First-principles data

c-BN, Si(B)-V(B) pair, charge -1, spin 1/2, about Cs symmetry by r2SCAN on HSE06 geometries => summed spin population Σρ(B) -0.03 electrons, summed spin population Σρ(N) 1.02 electrons, summed spin population Σρ(Si) 0.00 electrons
3C-SiC in #216, B(C)-P(Si) pair, 3C polytype, charge +1, spin 1/2, about Cs symmetry by PBEsol on HSE06 geometries (remark: probably depends on the cell's size) => summed spin population Σρ(B) 0.21 electrons, summed spin population Σρ(C) 0.61 electrons, summed spin population Σρ(P) 0.01 electrons, summed spin population Σρ(Si) 0.17 electrons
hafnon (HfSiO4), B(Si)-V(O) pair, charge +2, spin 1/2, about Cs symmetry by r2SCAN on HSE06 geometries => summed spin population Σρ(B) -0.02 electrons, summed spin population Σρ(Hf) -0.01 electrons, summed spin population Σρ(O) 1.03 electrons, summed spin population Σρ(Si) 0.00 electrons